intermetallic CoPt₃CuNi₃ (space group C2) | MACE-MPA-0 (machine-learned potential) | transverse acoustic velocity vT in polycrystalline form: 2.395 km/s | θD^el: 340.2 K
potassium chromium sulfide KCr₅S₈ (space group C2/m) | HISS (remark: not the ground state) | calculated largest Eg near the Fermi energy: 2.118 eV | calculated ε(lowest unoccupied) − ε(highest occupied): 2.118 eV | largest on-site spin moment: 3.013 Bohr magnetons
intermetallic Y₂Ag₂MgGa₂ (space group C2/m) | r2SCAN+D3(BJ)-ATM+SOC | electronic DOS in a window of about ±0.4 eV centered on the Fermi energy: 0.524 states/eV per atom | ΔH_mix relative to Y₂Ag₂Ga₃ (C2/m) and Y₂Ag₂Mg₃ (C2/m): -22.41 meV/atom
Cu₂AlGaSeTe₃ (space group Cm) | r²SCAN | ρ_calc: 5.476 g/cm3 | mean nearest-neighbour distance: 2.492 Å | lattice parameter a: 11.78 Å | b-axis lattice constant: 8.424 Å | c: 8.383 Å | lattice parameter β (conventional cell): 90.37 degrees
Sc6Al2O (space group Fm-3m), (111) surface, 5.1 Å film | r²SCAN | vacuum work function: 3.99 eV
FeNb₂TeS₅ (space group Cm) | rVV10 (remark: doubtful: the cell and its end members may not have kept one structure) | ΔH_mix relative to FeNb₂S₆ (C2/m) and FeNb₂Te₆ (C2/m): 3.833 meV/atom
LiYS2 (space group I41/amd), (100) surface, 10.8 Å film | HSE | conduction band minimum below the vacuum level: 2.91 eV
yttrium indium sulfide Y₄InS₂ (space group P2₁/m), Ga(In) defect, site fraction 1/4 | LDA (remark: doubtful: it includes the strain energy of another functional's geometry) | substitution energy: -0.12 eV
Ta2NbWSe8 (space group Pmm2), Bi substituting for Se (next to 1 Ta and 2 W), 1 in 16 | r2SCAN-L (remark: doubtful: it includes the strain energy of another functional's geometry) | substitution energy: 2.14 eV
Mg3Y3Pd2Au (space group P-62m), (10-10) surface, 6.4 Å film | mBEEF | electronic DOS in a window of about ±0.2 eV centered on the Fermi energy: 0.828 states/eV per atom
Ca₂Co₄Ge₃P (space group P4mm), Ni(Co) defect (next to 2 Ge and 2 P), Ni doping level: 12.5% | r2SCAN+rVV10 | electronic DOS in a window of about ±0.4 eV centered on the Fermi energy: 0.463 states/eV per atom | near-EF spin polarization: 7.52 % | net spin magnetization integrated over the cell: 2.374 Bohr magnetons | largest on-site spin moment: 0.900 Bohr magnetons
barium lead strontium oxide BaPb₂SrO₄ (space group Cmmm) | r2SCAN+rVV10 (remark: doubtful: the cell and its end members may not have kept one structure) | ΔH_mix relative to Ba₃SrO₄ (Cmmm) and Pb₃SrO₄ (Cmmm): -28.43 meV/atom
intermetallic ScZrCu₄Ga₂ (space group P-6m2), (11-20) facet, 6.2-Å-thick slab | BEEF-vdW | vacuum work function: 4.57 eV
berndtite (SnS₂) (space group P-3m1), Ge(Sn) defect, site fraction 1/9 | MACE-MPA-0+D3(BJ) (machine-learned potential) | substitution energy: 0.75 eV
intermetallic Y₂RhSn (space group P2₁/m), (0 1 0) facet, 3.9-Å-thick slab | r²SCAN | mean nearest-neighbour distance: 2.618 Å | separation of the film's two opposite outermost atomic planes: 2.162 Å | minimum nearest-neighbour distance: 2.540 Å
intermetallic Mg₃RhAg₂, (101)-oriented film, ~9 Å thick, indexed on the ordered crystal's axes | GGA-PBEsol | vacuum work function: 3.81 eV
intermetallic Au₄CuSn₃ (space group P-6m2), Ni(Cu) defect, site fraction 1/4 | HSE | substitution energy: 0.80 eV
intermetallic AuSnBi (space group F-43m) | r2SCAN-L (remark: doubtful: it includes the strain energy of another functional's geometry) | formation energy from the elements: 0.03 eV per atom
PtSTe (space group Pm), Se(S) defect (site 3 of 4), site fraction 1/16 | r2SCAN+D3(BJ) | substitution energy: 0.03 eV
intermetallic ScZr₂Ni₂ (space group P4/mbm), (1 0 0) facet, 3.6-Å-thick slab | r2SCAN+rVV10 | vacuum work function: 3.46 eV
VMo2 (space group C2/m), (001) surface, 13.1 Å film | r²SCAN | mean nearest-neighbour distance: 2.607 Å | separation of the film's two opposite outermost atomic planes: 10.85 Å | minimum nearest-neighbour distance: 2.557 Å
Ge₅Si₃ (space group P-4m2), neutral Si(Ge) defect (site 1 of 3), Ge-rich limit, 32-atom supercell | TPSS (remark: doubtful: it includes the strain energy of another functional's geometry) | ΔEf: -0.12 eV
Bi₂Sb₂SeTe₅ (space group P2/m) | rev-vdW-DF2 | spectral reflectance at 589 nm: 73.96 % | refractive index at a wavelength of 589 nm: 4.319 | refractive index at a wavelength of 193 nm: 1.659 | Im(ñ) at 193 nm: 1.263
intermetallic LaNiRhSn₂ (space group P4/nmm), (1 0 0) facet, 4.4-Å-thick slab | r²SCAN | vacuum work function: 3.95 eV
Ba₄Ru₄AsP₃ (space group I4mm) | GGA-PBEsol | cell volume per atom: 26.6 Å^3/atom
intermetallic CoNi (space group P-6m2) | PBEsol+DMFT | maximum PM-phase persistent d-shell moment: 0.918 Bohr magnetons | largest equal-time local magnetic moment of any d shell: 1.648 Bohr magnetons
RhAu7 (space group Fm-3m) | SOGGA11 | electronic DOS in a window of about ±0.4 eV centered on the Fermi energy: 0.602 states/eV per atom
intermetallic Nb₄Mo₃Cr (space group P4/mmm), (1 1 0) facet, 4.5-Å-thick slab | SOGGA (remark: doubtful: it includes the strain energy of another functional's geometry) | surface formation energy: 2.95 J/m2
scheelite-type EuMoO₄ | r2SCAN+SOC | magnetic moment: 1.16 Bohr magnetons per atom
Hg₂SnSiAs₄ (space group I-4) | r²SCAN | formation energy from the elements: -0.05 eV per atom
perovskite LaVO₃ (space group Pnma), H(O) defect (5-fold site), site fraction 1/24 | GGA-PBEsol (remark: not the ground state) | substitution energy: 4.61 eV
BaGa3Al (space group I4mm), (100) surface, 13.6 Å film | GGA-PBEsol (remark: doubtful) | electronic DOS in a window of about ±0.2 eV centered on the Fermi energy: 0.456 states/eV per atom